Computed values

HCl* dissociation to Cl* + H* on Si-terminated CoSi2(111) at a preadsorbed N density of 5.4 nm⁻², surface cell area 1.12 nm² / r2SCAN+rVV10//rev-vdW-DF2 (remark: the same calculation in rev-vdW-DF2 missed its lab check on clean surfaces' barriers; the surface itself rearranges; the layer rearranges into a lower form than its reference; an adsorbed state may be short-lived; only a state on top of the layer, and a chemisorbed one may have been missed; counts from the reactant's rearranged layer; may include a further rebuilding of the surface; the layer is metastable) / forward activation barrier from the adsorbed reactant 0.17 eV
the reaction NiCp(NO)* → Ni(cyclo[CCHCHCHCH])(NO)* + H* on Ni/Si-terminated NiSi(111) precovered with 4.3 I per nm², 1.16 nm² cell / r2SCAN+rVV10//rev-vdW-DF2 (remark: the same calculation in rev-vdW-DF2 missed its lab check on clean surfaces' barriers; the layer rearranges into a higher form than its reference, and a lower one may exist; the barrier may be too high, as the path starts above the reactants' lowest state) / forward activation barrier from the adsorbed reactant 2.15 eV
reaction MoH2(Cp)* → MoH(Cp)* + H* on Mo(321) / RPBE//rev-vdW-DF2 / forward activation barrier from the adsorbed reactant 0.26 eV
reaction Ti(N(CH3)2)2Cl2* → Ti(N(CH3)2)Cl2* + N(CH3)2* on Al-terminated Al3Ti(110) precovered with 2.9 CH3CH(CH2)CH3 per nm², surface cell area 1.4 nm² / r2SCAN+rVV10//rev-vdW-DF2 (remark: the same calculation in rev-vdW-DF2 missed its lab check on clean surfaces' barriers; the layer rearranges into a higher form than its reference, and a lower one may exist; the search may have missed a lower arrangement of the layer) / forward activation barrier from the adsorbed reactant 0.77 eV / apparent activation energy relative to the gas-phase reactant -0.57 eV / ETS(covered) − ETS(clean), both relative to the gas phase 1.03 eV
AlCl3* dissociation to AlCl2* and Cl* on the Al/Sc-terminated Al3Sc(111) surface at a preadsorbed N(CH3)2 coverage of 4.3 nm⁻², surface cell area 1.16 nm² / optB88-vdW//rev-vdW-DF2 (remark: the same calculation in rev-vdW-DF2 missed its lab check on clean surfaces' barriers; the layer rearranges into a higher form than its reference, and a lower one may exist; the saddle has no imaginary mode on a rigid slab; the surface itself rearranges) / forward activation barrier from the adsorbed reactant 0.33 eV
reaction Rh(MeCp)(chd)* → Rh(MeCp)* + chd* on Rh(211) precovered with 7.3 CO per nm², 1.78 nm² cell, chd: 1,3-cyclohexadiene / optB88-vdW//rev-vdW-DF2 (remark: the same calculation in rev-vdW-DF2 missed its lab check on clean surfaces' barriers; the saddle has no imaginary mode on a rigid slab; the layer rearranges into a higher form than its reference, and a lower one may exist; the saddle is mainly another motion than the bond's breaking) / forward activation barrier from the adsorbed reactant 1.66 eV / apparent activation energy relative to the gas-phase reactant -0.91 eV
the reaction AlH(CH2CHCH2)* → Al(CH2CHCH2)* + H* on Al-terminated Ni2Al3(10-11) / rev-vdW-DF2 (remark: this method missed its lab check) / forward activation barrier from the adsorbed reactant 0.36 eV
HCOOH* dissociation into HCO* and OH* on Ir(111) with 2.9 preadsorbed PF3 per nm², surface cell area 1.03 nm² / r2SCAN+rVV10//rev-vdW-DF2 (remark: the same calculation in rev-vdW-DF2 missed its lab check on clean surfaces' barriers) / forward activation barrier from the adsorbed reactant 0.36 eV / activation barrier for the back reaction starting from separately adsorbed products 0.36 eV / ETS(covered) − ETS(clean), both relative to the gas phase 0.04 eV
reaction Al(CH3CH(CH2)CH3)2(dmap)* → Al(CH3CH(CH2)CH3)(dmap)* + CH3CH(CH2)CH3* on Al/Cu-terminated η2-CuAl(001) (axes b < c < a), dmap: 1-dimethylamino-2-propoxide / optB88-vdW//rev-vdW-DF2 (remark: the same calculation in rev-vdW-DF2 missed its lab check) / forward activation barrier from the adsorbed reactant 0.26 eV / apparent activation energy relative to the gas-phase reactant -2.24 eV
reaction Ru(acac)2(CO)2* → Ru(acac)2(CO)* + CO* on Al-terminated RuAl(100), acac: acetylacetonate / r2SCAN+rVV10//rev-vdW-DF2 (remark: the same calculation in rev-vdW-DF2 missed its lab check; the barrier may be far too high, as the path may not begin at the reactant's lowest pose) / forward activation barrier from the adsorbed reactant 2.46 eV
dissociation of adsorbed SiHCl3 into adsorbed SiCl3 and adsorbed H on the Si-terminated (011) surface of PtSi (b < a < c setting) precovered with 5.1 F per nm², surface cell area 1.58 nm² / rev-vdW-DF2 (remark: this method missed its lab check on clean surfaces' barriers) / forward activation barrier from the adsorbed reactant 0.81 eV / apparent activation energy relative to the gas-phase reactant 0.47 eV
the reaction Ni(dmap)2* → Ni(dmap)* + dmap* on Al/Ni-terminated NiAl(110) precovered with 21.9 Ni per nm², 1.64 nm² cell, dmap: 1-dimethylamino-2-propoxide / rev-vdW-DF2 (remark: this method missed its lab check on clean surfaces' barriers; the program warned about an electronic state; DFT didn't follow the whole path) / forward activation barrier from the adsorbed reactant 0.32 eV / apparent activation energy relative to the gas-phase reactant -2.45 eV
*CCHCH2O → *CCHCHO + *H over Pt(111) / RPBE//rev-vdW-DF2 / forward activation barrier from the adsorbed reactant 0.56 eV
the reaction COOH* → CO* + OH* on Al/Cu-terminated θ-CuAl2(101) / r2SCAN+rVV10//rev-vdW-DF2 (remark: the same calculation in rev-vdW-DF2 missed its lab check; the saddle is mainly another motion than the bond's breaking) / forward activation barrier from the adsorbed reactant 0.84 eV
reaction Al(CH3CH(CH2)CH3)(N(CH3)2)* → Al(N(CH3)2)* + CH3CH(CH2)CH3* on Al-terminated D023-ZrAl3(110) / rev-vdW-DF2 (remark: this method missed its lab check) / forward activation barrier from the adsorbed reactant 0.83 eV
reaction Ru(EtCp)(dmpd)* → Ru(dmpd)* + (EtCp)* on Ru(10-15) precovered with 5.9 O per nm², 1.69 nm² cell, dmpd: 2,4-dimethylpentadienyl / RPBE//rev-vdW-DF2 (remark: the layer rearranges into a higher form than its reference, and a lower one may exist; the barrier may be far too high, as the path may not begin at the reactant's lowest pose; the search may have missed a lower arrangement of the layer) / forward activation barrier from the adsorbed reactant 2.26 eV